First-principles data

| Compound | Case | Functional | Remark | Net s spin on the atom (in its PAW sphere) [electrons] | Net p spin on the atom (in its PAW sphere) [electrons] |
|---|---|---|---|---|---|
| a-InGaZnO4 (cooling rate 270 K/ps) | O atom (neighbours Ga at 1.85 Å (which has 4 O), In at 2.11 Å (5 O), In at 2.21 Å (6 O); 2.43 Å from the defect) at interstitial H (charge 0; as H on metal; nearest metals Zn at 1.7 Å, In at 2.1 Å, Ga at 2.7 Å, Zn at 2.8 Å and Ga at 3.0 Å) | LAK on r²SCAN geometries | a learned potential made the glass; the structure isn't a minimum in HSE06; this form is never the stable one in HSE06 | 0.004 | 0.145 |